Simulation summary

Formula	Space group	Functional	Result
Au₂TiSe₃	Imm2, No. 44	DFT-r2SCAN	density 7.574 g/cm³; mean distance to the nearest neighbour 2.451 Å; lattice constant a 4.299 Å; lattice constant b 12.03 Å; lattice constant c 5.755 Å; mean distance from the Au site to its 4 nearest neighbours 2.651 Å
Mg2Pt3Si	R-3m	DFT-r2SCAN	density 11.44 g/cm³; mean distance to the nearest neighbour 2.570 Å; lattice constant a 5.431 Å; lattice constant c 11.29 Å; mean distance from the Pt site to its 12 nearest neighbours 2.805 Å